compound	symmetry	functional	result
WO2IBr	Cc	r2SCAN+rVV10	c-axis hole effective mass 0.57 m0; effective mass of holes normal to the (100) plane 1.4 m0; hole effective mass along the b axis 6.6 m0
NpDy3Rb4S8	R-3m, No. 166	r2SCAN+rVV10	hole eff. mass (ab plane) 1.4 m0; c-axis hole effective mass 26 m0